First-principles data

Task: estimate the WC result for MnN (space group I-4m2).
Answer: net spin moment 0.00 μB per atom

Q: What does PBE0@PBE give for LuLaO2S (space group P3m1) ((0001) biaxial strain, ε = +1.5%)?
A: The calculated band gap Eg is 4.70 eV.